crystal, space group, case, functional, remark, average electron effective mass [m_0]
Mg5S4Te, R3m, -, PBE+D3(BJ), -, 0.25
Sc5AlN6, C2/m, "+1% uniaxial strain along [100], other dimensions held", DFT (PBE), doubtful: the gap is so narrow that the bands may be inverted, 0.26
Cd4S3Se, R3m, -, PBE+D3(BJ), -, 0.09
KNiPS4, P42/mnm, +2% biaxial strain in the (001) plane, r2SCAN meta-GGA, -, 1.18
HfSnTe4, I-4, "+2.4% biaxial strain in the (001) plane, other dimensions held", DFT (PBE), -, 0.59
WMoSe4, -, "sheet, +1% biaxial strain in its plane", GFN1-xTB (tight binding), -, 0.54
ScGe2TaO6, Fm-3m, at 4.5 GPa, TPSS, -, 0.27
ScInAl2O6, R3, -, DFT (PBE), -, 0.42
Zn3S2Se, P3m1, at 3 GPa, DFT (PBE), -, 0.16
GeBiSbTe4, -, two-dimensional (2D) nanosheet, GLLB-SC, -, 0.11
silver(I) nitrite (AgNO2), Imm2, -1.2% uniaxial strain along [100], DFT-LDA, doubtful, 1.34
cubic LaAlO3, Pm-3m, "+2.4% biaxial strain in the (001) plane, other dimensions held", DFT (PBE), -, 0.57